Computed values

rhombohedral Ca2Cu9Zn8 (R-3m); r2SCAN; ΔEf: -0.17 eV/atom
HgZn3O4 (Pmn21); HSE06; calculated band gap Eg: 1.23 eV
LiNbO3-type ZnTiO3; a switching path (energies and Berry phases in r2SCAN+U); intrinsic coercive field: 7.6 MV/cm
monoclinic RbMn4O8 (Cm); r2SCAN; largest site-resolved magnetic moment: 3.14 μ_B; magnetization: 0.08 T; energy of the lowest non-ferromagnetic order relative to the ferromagnetic state: -22 meV per magnetic atom
trigonal TaNb2Mo3 (12-32) (P-3m1); r2SCAN; surface energy σ: 3.07 J/m2
Ga5Al5Sb8As2 (P2), (20-1) surface; r2SCAN; surface energy σ: 0.63 J/m2
SrCo2Ga3Al6 (P6/mmm); r2SCAN; net magnetic moment μ: 0.00 μB per atom
Hf2N (P-3m1), spin-orbit: if heavy; the bands' velocities (r2SCAN, with PBEsol's spin-orbit correction); bare plasma frequency from the r2SCAN functional, after any correction for spin-orbit effects: 4.13 eV